RPBE on r2SCAN+rVV10 geometries predicts that single Ta atom on freestanding monolayer 1H-MoS<sub>2</sub> with a top-and-bottom S pair both substituted by O (remark: not checked against measurements; a lower state that displaces an atom of the sheet isn't counted) has a trans-sheet penetration energy barrier measured from the deepest adsorption or binding site of 2.93 eV.

r2SCAN+rVV10 predicts that one Cr atom on a perfect, vacancy-free 1T-PtSe<sub>2</sub> ML sheet (freestanding) (remark: not checked against measurements; may not be converged; assumes that the spin changes freely) has a trans-sheet penetration energy barrier measured from the deepest adsorption or binding site of 1.45 eV.